DFT results

Na2In2S3 in C2/m ((010) plane strained biaxially by +1.6%, remaining dimensions unchanged) was studied in PET-MAD-S 1.6 (machine-learned potential), where its strain energy per atom equals 2.949 meV per atom and its average in-plane stress (tensile positive) equals 1.186 GPa. Within DFT-PBEsol, Ti3VO8 in C2/m (+3% uniaxial strain along [010], other dimensions held) is found to have a magnetic moment per atom of 0.08 Bohr magnetons per atom. Within DFT-PBEsol, CdHg2ZnS4 in Amm2 ((100) plane strained biaxially by +4.5%, remaining dimensions unchanged) is found to have an average nearest-neighbor distance of 2.505 Å, a minimum distance from S to its nearest neighbors of 2.437 Å and a longest S–X distance (X = first-shell neighbor) of 2.657 Å. Within PET-OMAD-S (machine-learned potential), InGa3B2As6 in P3m1 is found to have a lowest Γ-point phonon frequency excluding acoustic modes (imaginary reported as negative) of 33.00 cm⁻¹. monoclinic NaOH (-2% equibiaxial strain in (001)) was studied in hybrid DFT (HSE06), where its calculated bandgap equals 4.93 eV. Within Tersoff (force field), GeSi2 in P3m1 (under uniaxial strain of -3% in the [0001] direction, other dimensions fixed) is found to have a lowest Γ-point phonon frequency excluding acoustic modes (imaginary reported as negative) of 101.9 cm⁻¹. Ag3IBr2 in P-3m1 was studied in DFT-PBE, where its E_form equals -0.34 eV/atom. ScTaB2 in Pmn2_1 (+0.75% equibiaxial strain in (010)) was studied in PET-OMat-S (machine-learned potential), where its strain energy per atom equals 2.007 meV per atom and its average in-plane stress (tensile positive) equals 3.414 GPa.